First-principles data

optB88-vdW predicts that the (010) surface of Tl2PdClBr3 [Amm2] (15.2 Å film) has a calculated bandgap of 1.08 eV.